Simulation summary

Crystal, Space group, Case, Method, Remark, Workfunction [eV]
GaNi2Y2(100) slab, "Immm, orthorhombic", 4.1 Å film, HSE06, -, 3.29
IrMgTaZn(110) slab, "F-43m, cubic", 17.7 Å film, PBEsol, -, 4.41
YCuPb, -, "(10-10) film, about 8 Å thick, with Ag for the outermost Cu", r²SCAN, -, 4.49
NaRhS2(11-20) slab, "P-3m1, trigonal", 3.6 Å film, r²SCAN, doubtful, 5.06
Ir2PtSc4(10-11) slab, "R-3m, rhombohedral", 7.7 Å film, r²SCAN, -, 2.87
Al2Ge2Sr3(010) slab, "Immm, orthorhombic", 4.8 Å film, PBEsol, -, 2.54
OPdSc3(100) slab, "I4/mcm, tetragonal", 12.1 Å film, r²SCAN, -, 2.84
Co2PdSe12Ta4, -, "neutral point defect Ta_Co in a sheet, 38-atom cell", PBEsol, doubtful, 4.86
AsPd2Se(001) slab, "P21/c, monoclinic", 14.2 Å film, AM05, -, 4.83
BaCu2P2(101) slab, "I4/mmm, tetragonal", 11.3 Å film, r2SCAN+SOC, -, 4.56
AlMnSi(010) slab, "Pnma, orthorhombic", 9.1 Å film, r²SCAN, doubtful, 4.37
Pt2GeSn, Pmmn, "(100) surface, 11.9 Å film", r2SCAN+rVV10, -, 4.76